Computed values

According to r2SCAN+rVV10 with HSE06 band edges, GaF₃(101̄4) on top of RuSi(100) has a valence offset (film less substrate) of -5.49 eV and a conduction offset (film less substrate) of 1.57 eV. At the r2SCAN+rVV10 with HSE06 band edges level, I-4 InPS4(100) on P21 Te2O5(001) shows a valence offset (film less substrate) of 1.58 eV and a conduction offset (film less substrate) of 1.72 eV. According to r2SCAN+rVV10 with HSE06 band edges, KDyS₂(101̄1) on top of Si(100) (remark: 4f levels left out) has a valence offset (film less substrate) of -1.78 eV and a conduction offset (film less substrate) of 0.263 eV. At the r2SCAN+rVV10 with HSE06 band edges level, ZrSiO₄(100) on top of Al₄C₃(0001) shows a valence offset (film less substrate) of -4.84 eV and a conduction offset (film less substrate) of -0.496 eV.